MACE-MPA-0 (machine-learned potential) gives Co2Pt2Cu3 (C2/m) (-0.75% biaxial strain in the (001) plane) an energy relative to the unstrained cell of 1.306 meV/atom and a mean in-plane stress, positive in tension of -2.138 GPa.
PET-MAD-S 1.6 (machine-learned potential) gives rutile-type TaO2 (+0.75% uniaxial strain along [100]) an energy relative to the unstrained cell of 0.335 meV/atom and a uniaxial stress, positive in tension of 1.207 GPa.